Within r²SCAN molecular dynamics, the recoil ejection of Al from the surface of Br/Al(110) at a coverage of 6.7 atoms/nm² (kick along the outward normal to the Al atom, which has 7 Al-Al and 2 Al-Br bonds to the surface and lies 2.24 Å below the highest atom, 0.90 nm² cell at 0 K, one trajectory after a recoil of 9.541 eV, the departing fragment being the kicked atoms with any ligands that hung on them, less any that have broken away) is found to have a drag-back force on the escaping fragment at 6.6 fs of 3.08 eV/Å, a drag-back force on the escaping fragment at 13.85 fs of 7.80 eV/Å, a drag-back force on the escaping fragment at 21.97 fs of 7.34 eV/Å, a drag-back force on the escaping fragment at 44 fs of 1.67 eV/Å, a drag-back force on the escaping fragment at 149.56 fs of -0.21 eV/Å and a drag-back force on the escaping fragment at 211.89 fs of -0.73 eV/Å.

a silicon dangling bond with two O back-bonds and one Si back-bond near the SiO2/Si(111) interface (1.4 Å into the amorphous SiO2 from interface 1, total charge 0, reaction: Si• + HF → Si-F + H) was studied in HSE (remark: one path at one site in one model; not checked against measurements), where its reaction energy for infinitely separated reactants and products equals -0.59 eV.

A P substitutional on O (PO) in monoclinic gallium(III) oxide (O site in a shell of 3 Ga, mean radius 1.91 Å, charge states +1 and 0 with net moments of 0 μB and 1 μB respectively, the +1 state being metastable) was studied in r²SCAN (remark: a lower electronic state was found; one charge is never the lowest (negative U); one vibration describes it poorly; such values missed their lab check), where its Huang-Rhys parameter for charge state +1, from the relaxed geometry of charge state 0 equals 34, its effective vibrational quantum ħΩ at charge +1 along the generalized coordinate Q between charge states +1 and 0 equals 54 meV and its effective vibrational quantum ħΩ at charge 0 along the generalized coordinate Q between charge states +1 and 0 equals 42 meV.

Within PBEsol on HSE06+D3(BJ) geometries, an O dangling bond (backed by two Al) (charge -1; 1.5 Å into the amorphous Al2O3 from the interface; nearest its centre are O at 0.0 Å, Al at 1.7 Å and Al at 1.7 Å) in a stack of amorphous Al2O3 on monolayer WSe2 (remark: atoms' shifts narrowly missed their lab check; one small model of the interface) is found to have a defect-induced initial-state O 1s CLS of a single atom at 0.0 Å from the centre of the defect of -3.24 eV, a defect-induced Al 2p core-level binding energy shift (initial-state approximation, single atom at 1.7 Å from the defect centre, lower-valued of 2 groups there) of -1.31 eV, a defect-induced initial-state Al 2p binding-energy shift for one atom 1.7 Å from the defect center (higher-valued of 2 site types at that distance) of -1.11 eV, a defect-induced initial-state O 1s CLS of a single atom at 2.7 Å from the centre of the defect of -0.60 eV, a defect-induced O 1s core-level binding energy shift (initial-state approximation, single atom at 2.8 Å from the defect centre, lower-valued of 2 groups there) of -0.67 eV and a defect-induced initial-state O 1s binding-energy shift for one atom 2.8 Å from the defect center (higher-valued of 2 site types at that distance) of -0.44 eV.

An O atom (bonded to 2 In and 1 Ga; 3.98 Å from the defect) at an O vacancy (charge +2; the missing O was bonded to 2 In and 1 Ga; nearest metals In at 2.0 Å, In at 2.1 Å, Ga at 2.4 Å, In at 2.9 Å and Ga at 3.4 Å) in amorphous In-Ga-O with In:Ga = 2:1 was studied in r²SCAN (remark: not checked against measurements; a learned potential made the glass; includes a lasting rearrangement of the glass; without the cell's charged background, about 0.2 eV higher per unit of positive charge; with the core hole its sign may differ), where its ΔEB(O 1s, initial state) with respect to the pristine-film O average equals -0.35 eV and its initial-state chemical shift of the O 1s XPS binding energy from the same atom's defect-free value equals -0.08 eV.

polar orthorhombic Pca2₁ Hf0.5Zr0.5O2 with an O vacancy at the 180° domain wall on (010) (with the tetragonal pattern kept and the polar layers in register, cations ordered in planes that alternate along c, at -2% biaxial strain across the polar axis, charge 0, defect at (0.25, 0.75, 0.25) of the non-polar parent's cell, 3-fold O site, one defect per 53 Å² of wall, wall moving with oxygen staying in its cation tetrahedron) was studied in LDA on r²SCAN+rVV10 geometries (remark: not checked against measurements), where its Ea for domain-wall motion past the defect (overall, easy direction) equals 0.267 eV and its overall activation energy for the domain wall to cross the defect, harder direction equals 0.269 eV.

Within rev-vdW-DF2 on r²SCAN+rVV10 geometries, the reaction Al-O + H2O → Al-OH + H-O of one molecule with one Al-O bond in amorphous-phase LaAlO3 (for cleavage of one typical 1.73 Å bond between the Al under attack (bound to 4 O) and the departing O (bound to 2 Al and 2 La, at 84°, 118° and 131° to that bond)) (remark: barely checked against measurements; a learned potential made the glass; other bonds change too; probably about 0.2 eV too low, to judge by coupled cluster on molecules; the search is unsure in glasses with a metal; includes the molecule's move from another atom, where it may react more easily; the attacked bond doesn't fully break) is found to have an activation energy relative to the molecule's lowest-energy state next to the bond of 1.42 eV.

a substitutional H on an O site in amorphous indium antimony oxide (In/Sb = 5/1) (at EF = E_CBM, against ½O2 and ½H2) was studied in DD-PBE0 (remark: a learned potential made the glass; not checked against measurements), where its standard deviation of the defect formation energy across sites (q = +1) equals 0.35 eV.

An ordered monolayer of the amine C10H6F17N (R-NH2 → RNH2*, R = 1H,1H,2H,2H-perfluorodecyl) on bare tetragonal SrTiO3(001), TiO2-ended was studied in r²SCAN+rVV10 on rev-vdW-DF2 geometries (remark: not checked against measurements; a small difference, which magnifies errors), where its reaction energy per additional molecule as coverage goes from 1.65 to 2.20 nm⁻² (negative if favourable) equals -1.8 eV and its reaction energy per additional molecule as coverage goes from 2.20 to 3.30 nm⁻² (negative if favourable) equals -1.9 eV.

Within B3LYP-D4/C-PCM, the first transition state in the aqueous oxidation of the Ge-Si bond of Ge(OH)3-SiH3 (a cluster model of SiGe) by peracetic acid (3 further explicit waters, etchant at 1 mol/L, multistep oxidation; at this point: Si-O forms, Ge-Si breaks and 3 H transfers) is found to have a Ge–Si distance to the leaving group of 2.442 Å and a magnitude of the imaginary vibrational frequency of 538 cm^-1.

A complex of a Ti substitutional on Hf and an O vacancy (TiHf–VO) in monoclinic hafnia in No. 14 (on O bonded to 4 Hf at 2.20 Å on average, magnetization 1 μB per cell at charge -1 and 2 μB per cell at charge -2) was studied in HSE (remark: such energies were too low in their lab check), where its vertical electron photoionization energy of the defect in charge state -2 equals 1.35 eV.

the prereaction complex for gas-phase formation of RuH(SH)(CO)3 from Ru(CO)3 and H2S by oxidative addition (OA) (spin singlet) was studied in r²SCAN-D4//ωB97X-D3(BJ) (remark: not checked against measurements), where its enthalpy change from the free reactants at 298 K equals -121.5 kJ/mol.

Within RPBE-D3//r²SCAN+rVV10, CF2 on the fluorinated α-Al2O3 (1-102) face with 8.2 on-top F and 8.2 bridging F per square nanometre (intact molecule, surface coverage 0.82 nm^-2) (remark: not checked against measurements; the surface is metastable, as it has a lower form; a bond of the surface opens) is found to have an adsorption energy (negative if bound) of -1.30 eV.

An H atom (neighbours Zn at 1.62 Å (which has 3 O), Zn at 1.67 Å (3 O); nearest O at 2.63 and 2.64 Å) at an O vacancy holding one H (charge -1; as H on metal; the missing O was bonded to 1 Ga and 3 Zn; nearest metals Zn at 1.7 Å, Ga at 1.8 Å, Zn at 2.1 Å, Zn at 2.1 Å and Ga at 3.4 Å) in amorphous phase of In-Ga-Zn-O with 1:3:6 cation stoichiometry was studied in LAK on r²SCAN geometries (remark: such values missed their lab check, which had only other elements; a learned potential made the glass; it may ionize in a larger cell; metals trap two of the electrons, and in HSE06 such forms are almost never as stable as charge +1), where its electric quadrupole coupling constant C_Q of the ²H nucleus equals 0.066 MHz and its quadrupolar asymmetry equals 0.59.

An In atom (with a share of the trapped electrons; neighbours O at 2.14, 2.23 and 2.45 Å; H at 1.97 Å; nearest metal In at 3.24 Å; 1.52 Å from the defect) at an O vacancy with one H 3.1 Å away (charge -1; as H on metal; the missing O was bonded to 3 In; the metals nearest to the vacant site are In at 1.5 Å, In at 2.1 Å, In at 2.4 Å, Zn at 2.4 Å and In at 3.6 Å) in amorphous In-Zn-O with In:Zn = 2:1 was studied in LAK ΔSCF on r²SCAN geometries (remark: not checked against measurements; a learned potential made the glass; it may ionize in a larger cell; metals trap two of the electrons, and in HSE06 such forms are almost never as stable as charge +1; includes a lasting rearrangement of the glass; without the cell's charged background, about 0.2 eV higher per unit of positive charge), where its In 3d core-level shift (CLS) from the mean In binding energy in the pristine film equals -0.30 eV.

Within r²SCAN+rVV10, 0.8 O per nm² adsorbed on fully H-capped Ge(111) (one H on every topmost Ge) (cell area 1.25 nm²) is found to have a mean Bader charge of added O bonded to 1 Ge and 1 H of -1.19 e, a mean O–Ge distance for added O bonded to 1 Ge and 1 H of 1.804 Å and a mean r_O–H for added O bound to 1 Ge and 1 H of 0.963 Å.